{"formula": "Cr4GeSe8", "sg": "No. 216", "case": "neutral Cr-site vacancy, 26-atom cell, from the pure elements", "xc": "DFT-LDA", "remark": "doubtful: it includes the strain energy of another functional's geometry", "formation energy [eV]": 1.94}
{"formula": "CsRbH2Cl4", "sg": "No. 97", "xc": "HSE06 hybrid DFT", "shear modulus (Hill average) [GPa]": 5.28, "Young's modulus (Hill average) [GPa]": 13.76, "elastic constant C11 [GPa]": 18.69, "elastic constant C12 [GPa]": 11.72, "elastic constant C13 [GPa]": 6.87, "elastic constant C33 [GPa]": 17.67}
{"formula": "Ag2HgSnS3Te", "sg": "No. 8", "case": "(0 1 0) surface, 8.2 Å film", "xc": "HISS", "remark": "doubtful: it includes the strain energy of another functional's geometry", "surface energy [J/m²]": 0.26}
{"formula": "TaNbCo4", "sg": "No. 187", "case": "neutral Co on the Nb site, 36-atom cell, from the pure elements", "xc": "r2SCAN meta-GGA", "formation energy [eV]": 0.09}